formula  system  method  remark  desorption energy (E$_{des}$) [eV]
otherwise clean (110)-oriented InSb surface  reaction CH3* → CH3(g) (desorption of a radical) at a surface In atom, with a bare neighbouring Sb atom, 1.80 nm² surface cell  rev-vdW-DF2//r2SCAN+rVV10  not checked against measurements  1.26
otherwise clean GaP(001)-2×4 with mixed dimers  reaction C2H5* → C2H5(g) (desorption of a radical) at a surface Ga atom, a neighbouring P bears nothing, 2.36 nm² cell  RPBE//r2SCAN+rVV10  not checked against measurements  0.86
otherwise clean (110)-oriented InP surface  reaction C2H5* → C2H5(g) (desorption of a radical) at a surface In atom, with a bare neighbouring P atom, 1.47 nm² surface cell  HSE06-D3(BJ)//r2SCAN+rVV10  not checked against measurements  0.89
otherwise clean (110)-oriented AlAs surface  reaction In(CH3)2* → InCH3* + CH3(g) (desorption of a radical) at a surface As atom, 1.36 nm² slab cell  r2SCAN+rVV10  not checked against measurements  2.13